Simulation summary

An O atom (bonded to 2 Ga and 1 Zn; 3.87 Å from the defect) at an O vacancy (charge +2; the missing O was bonded to 1 Ga and 2 Zn; nearest metals Zn at 1.8 Å, Ga at 1.9 Å, Zn at 2.2 Å, Ga at 3.1 Å and Zn at 3.4 Å) in amorphous oxide of Ga and Zn in the atomic ratio 1:2 was studied in LAK on r2SCAN geometries (remark: such values missed their lab check; a learned potential made the glass; includes a lasting rearrangement of the glass), where its ¹⁷O C_Q equals 4.02 MHz.